{"compound": "a-InZnO (In:Zn = 1:3)", "system": "In atom (bonded to 6 O; 3.64 Å from the defect) at an O vacancy (charge 0; the missing O was bonded to 4 Zn; nearest metals Zn at 1.5 Å, Zn at 1.9 Å, Zn at 2.2 Å, Zn at 2.3 Å and Zn at 3.3 Å)", "method": "DFT (r2SCAN)", "remark": "such values missed their lab check, which had only other elements; a learned potential made the glass; includes a lasting rearrangement of the glass", "quadrupole coupling C_Q of ¹¹⁵In [MHz]": -127, "field-gradient asymmetry η": 0.37}
{"compound": "a-InZnO (In:Zn = 5:1)", "system": "In atom (bonded to 6 O at 2.10 to 2.30 Å), melt-quench model no. 1, without defects", "method": "HSE06 on r2SCAN geometries", "remark": "such values missed their lab check, which had only other elements; a learned potential made the glass", "quadrupole coupling C_Q of ¹¹⁵In [MHz]": -185}
{"compound": "a-In–Ga–Zn–O with cation ratio In:Ga:Zn = 5:1:6", "system": "In atom (bonded to 5 O at 2.10 to 2.25 Å), melt-quench model no. 2, without defects", "method": "LAK on r2SCAN geometries", "remark": "such values missed their lab check, which had only other elements; a learned potential made the glass; the sign means little, as η is near 1", "quadrupole coupling C_Q of ¹¹⁵In [MHz]": -215}
{"compound": "InGaZnO₄ quenched into the amorphous state at 270 K ps⁻¹", "system": "In atom (bonded to 6 O; to 5 O without the defect; 2.91 Å from the defect) at interstitial H (charge -1; as a hydroxyl; nearest metals Zn at 2.1 Å, Ga at 2.3 Å, Ga at 2.5 Å, In at 2.9 Å and In at 3.2 Å)", "method": "HSE06 on r2SCAN geometries", "remark": "such values missed their lab check, which had only other elements; a learned potential made the glass; metals trap two of the electrons, and in HSE06 such forms are almost never as stable as charge +1; includes a lasting rearrangement of the glass", "quadrupole coupling C_Q of ¹¹⁵In [MHz]": 156}